{"compound": "interstitial O in amorphous InGaZnO4", "system": "charge -1, with O bonded to Ga at 1.85 Å, Zn at 2.00 Å, In at 2.20 Å", "method": "r²SCAN", "remark": "a learned potential made the glass", "Bader charge of that O [e]": -1.11}